DFT results

Within r2SCAN, Cu7Al (space group Fm-3m) is found to have a cell volume per atom of 12 Å^3/atom.
NaYSn (space group P-62m) was studied in r2SCAN, where its cell volume per atom equals 27 Å^3/atom.